DFT results

an In dangling-bond defect (two In–As back bonds, one In–O) in the interfacial region of HfO2 on In-terminated InAs(001) (0.3 Å into the InAs from interface 1, the upper cation-terminated (001) face of InAs against HfO2, total charge +1, reaction: In-H + H on an anion → bare In + H2) was studied in hybrid DFT (HSE06) (remark: one path at one site in one model; an end point may not be fully relaxed; not checked against measurements), where its energy of the initial structure minus the summed energies of a lone neutral dangling bond, a gas-phase H2 molecule and a hole at the InAs VB maximum equals -1.51 eV and its transition-state energy relative to an isolated neutral dangling bond, gas-phase H2 and a hole at the valence-band maximum of InAs equals -0.69 eV.